Simulation summary

According to r2SCAN+rVV10, an atomic Cl adsorbate on Ge(111) capped with one H per top Ge atom (0.80 adsorbates per nm²) (remark: at best metastable, as a reacted form is lower in r2SCAN+rVV10; a bond of the surface opens) has a minimum Cl-Ge distance between adsorbate Cl and surface Ge of 2.21 Å.
At the r2SCAN+rVV10 level, TiCl₄ on pristine rutile-type GeO₂(110) (adsorbed as the whole molecule, 0.93 per square nanometre) (remark: partly dissociated, with a bond stretched by over 18%; at best metastable, as a reacted form is lower in r2SCAN+rVV10) shows a minimum Cl-Ge distance between adsorbate Cl and surface Ge of 2.33 Å, a minimum Ti-O distance between adsorbate Ti and surface O of 2.00 Å and a largest change in d(Ti–Cl) from the free to the adsorbed molecule of 0.453 Å.